Computed values

crystal  space group  case  method  remark  isotropic ¹⁷⁷Hf hyperfine coupling a [MHz]  axial ¹⁷⁷Hf hyperfine coupling b (A∥ = a + 2b) [MHz]
monoclinic HfO2  P21/c  Si on Hf's site next to Si on Hf's site, charge +1, spin 1/2, about C1 symmetry, nucleus: Hf with 7 O at 2.03 to 2.27 Å, 3.39 Å from the atom with the most spin  PBEsol on HSE06 geometries  the isotropic part lacks core polarization  -6.79  0.80
HfO4Zr  Pc  scandium–hydrogen defect pair (Sc_Hf–H_i), polar orthorhombic phase, Hf and Zr in alternate (001) planes, charge -1, spin 1/2, about C1 symmetry, nucleus: Hf with 7 O at 2.04 to 2.28 Å and 1 H at 2.42 Å, 3.36 Å from the atom with the most spin  PBEsol on HSE06 geometries  hardly checked against measurements for such a metal; this charge is never the stable one; the isotropic part lacks core polarization  -6.20  1.59